Simulation summary

[DFT (PBEsol)] single copper adatom on Ru(0001) whose surface layer is a quarter Pd (remark: the same calculation in r2SCAN+rVV10 missed its lab check on metal adatoms; the added element's arrangement is assumed): adatom adsorption energy, E_ads = E(slab+atom) − E(slab) − E(atom) = -3.581 eV
[RPBE] single ruthenium adatom on Cu(111) whose surface layer is a quarter Ge (remark: the same calculation in r2SCAN+rVV10 missed its lab check on metal adatoms; functionals disagree on its spin; the added element's arrangement is assumed): adatom adsorption energy, E_ads = E(slab+atom) − E(slab) − E(atom) = -3.025 eV
[r2SCAN+rVV10] a single Ru adatom on two layers of pseudomorphic Ag on W(110) (remark: this method missed its lab check on metal adatoms; the adatom is partly embedded, or the surface buckles under it; probably depends on the cell's size; the added element's arrangement is assumed): adatom adsorption energy, E_ads = E(slab+atom) − E(slab) − E(atom) = -2.902 eV